| Crystal | System | Functional | Remark | Result |
|---|---|---|---|---|
| near-interface Si DB (back bonds to 2 Si + 1 O) in HfO<sub>2</sub>/SiO<sub>2</sub>/Si(001) model 2 | 0.6 Å below the upper SiO<sub>2</sub>/Si(001) interface (interface 1), in the Si | TASK | one site in one model; the same calculation in HSE06 failed its lab check | Fermi energy relative to the Si VBM at which charge states 0 and -1 are equally stable 0.84 eV |
| silicon vacancy near the interface between SiO<sub>2</sub> and Si(001) in model 3 | 3.3 Å deep on the Si side of interface 2, 4 Si bonds at the site | DFT-HSE06 | one site in one model; a metastable level; the defect moves or rebonds away from this site; a nearby site is lower; a lower state of another sort isn't counted; includes a wider rearrangement of the stack; this method missed its lab check | Fermi energy relative to the Si VBM at which charge states +1 and 0 are equally stable 0.97 eV; E<sub>CBM</sub>(Si) − ε(+1/0) 0.16 eV; ε(+1/0) − E<sub>VBM</sub>, a-SiO<sub>2</sub> 5.12 eV; E<sub>C</sub> − E<sub>t</sub> (+1/0, a-SiO<sub>2</sub>) 2.35 eV |